Calculated properties

Q: What does PBEsol give for BaNi2Cu3 (space group P6/mmm, hexagonal)?
A: The bulk modulus K is 103 GPa.

Task: estimate the HSE06 result for Cu3GaS4 (space group I-42m, tetragonal).
Answer: bulk modulus K 82 GPa